Calculated properties

r2SCAN-L gives Cr6CoRu (Pm-3) (remark: doubtful: it includes the strain energy of another functional's geometry) a formation energy referenced to the Pm-3n phases of Cr3Ru and Cr3Co of 19.22 meV/atom.